Computed values

H/Si(001)-(2×1) (fully covered apart from the reacting sites), band of the bend of GeH bonded to Ge and two Si (2 modes per cell) at the reacting site after the step SnH4(g) → SnH3* + H* (at the two atoms of one dimer (bare Ge and bare Ge)), lateral cell size 2.4 nm²; PBEsol (remark: the product may have lower forms); mean harmonic wavenumber weighted by IR intensity: 541 cm-1
bare Ru(0001) surface, band of the up-and-down vibration of H bonded to three Ru (one mode per cell) at the reacting site before the step Br* + H* → HBr (earlier: HBr dissociates at a bond to H), lateral cell size 1.0 nm²; PBEsol (remark: such values missed their lab check in r2SCAN+rVV10); ν̃_harm: 1144 cm-1
gaseous AlCl(SH)⁻, singlet, anion of: chloro(sulfanyl)aluminium; ωB97X-D3(BJ); harmonic vibrational wavenumber (mode 1 of 6, in increasing order): 139 cm-1; harmonic vibrational wavenumber (mode 2 of 6, in increasing order): 312 cm-1; harmonic vibrational wavenumber (mode 3 of 6, in increasing order): 358 cm-1; harmonic vibrational wavenumber (mode 4 of 6, in increasing order): 376 cm-1; harmonic vibrational wavenumber (mode 5 of 6, in increasing order): 620 cm-1; harmonic vibrational wavenumber (mode 6 of 6, in increasing order): 2740 cm-1
gaseous RuO2, name: ruthenium dioxide; ωB97X-D3(BJ); harmonic vibrational wavenumber (mode 1 of 3, in increasing order): 219 cm-1; harmonic vibrational wavenumber (mode 2 of 3, in increasing order): 1005 cm-1; harmonic vibrational wavenumber (mode 3 of 3, in increasing order): 1078 cm-1
β-Si₃N₄, C–C defect pair (CSi–CSi), charge +1, Cs symmetry, local vibrational mode: the 2nd highest of 5; r²SCAN; ν_harm: 1200 cm-1; harmonic wavenumber for ¹²C → ¹³C isotopic substitution at both C sites of the defect: 1173 cm-1
monoclinic HfO₂ (space group P2₁/c, No. 14), Sn–Si defect pair (SnHf–SiHf), charge -2, C1 symmetry, local vibrational mode: the highest of 3, mainly a stretch of O-Si; r²SCAN (remark: its lab check passed, but had no case like this; the structure may be metastable in r2SCAN); ν_harm: 947 cm-1; ω_harm (defect ²⁸Si → ³⁰Si): 942 cm-1; ¹⁸O-labelled mode wavenumber in the harmonic approximation (label replacing one ¹⁶O at 1.63 Å from the Si of the defect): 910 cm-1
gaseous WSF2⁺, doublet, cation of: difluorosulfidotungsten; ωB97X-D3(BJ); harmonic vibrational wavenumber (mode 1 of 6, in increasing order): 67 cm-1; harmonic vibrational wavenumber (mode 2 of 6, in increasing order): 199 cm-1; harmonic vibrational wavenumber (mode 3 of 6, in increasing order): 210 cm-1; harmonic vibrational wavenumber (mode 4 of 6, in increasing order): 642 cm-1; harmonic vibrational wavenumber (mode 5 of 6, in increasing order): 773 cm-1; harmonic vibrational wavenumber (mode 6 of 6, in increasing order): 786 cm-1
amorphous SiO₂ slab bearing 4.1 OH per square nanometer of surface, band of the bend of OH bonded to Si (mixed with the Si-O stretch of OH bonded to Si; motion of the slab's own bonds; the higher in wavenumber of 2 such; one mode per cell) at the reacting site before the step O-H* + SiCl4 → O-SiCl3* + HCl, lateral cell size 1.5 nm²; PBEsol (remark: such values missed their lab check in r2SCAN+rVV10; one small patch, and a learned potential made the glass; less sure, as it couples to atoms that were held); ν̃_harm: 852 cm-1